{"compound": "O vacancy decorated with NH near the interface of amorphous HfO2 on amorphous SiO2", "system": "0.3 Å into the amorphous HfO2 from interface 1", "method": "r²SCAN", "remark": "one site in one model; the glass itself may hold the carrier; the same calculation in HSE06 missed its lab check", "thermodynamic transition level ε(+2/0) relative to the valence band maximum of amorphous HfO2 [eV]": 0.24}